compound & space group & theory & enthalpy of formation [eV/atom] \\
\hline
Y3Al2Ge2 & Immm & DFT (r2SCAN) & -0.80 \\
Sm2Ti2O5S2 & I4/mmm & r²SCAN0 & -3.27 \\
NiCo3Cr8S16 & Pmm2 & DFT (r2SCAN) & -0.93 \\
NiPd6Ag & P4/mmm & DFT (r2SCAN) & -0.01 \\